Formula & Space group & Theory & Remark & E$_f$ [eV per atom] \\
\hline
Mg$_2$O$_3$Zn & P2$_1$/m & hybrid DFT (HSE06) & doubtful: it includes the strain energy of another functional's geometry & -2.36 \\
TiRhCoGa & F-43m & WC & not the ground state; doubtful: it includes the strain energy of another functional's geometry & -0.68 \\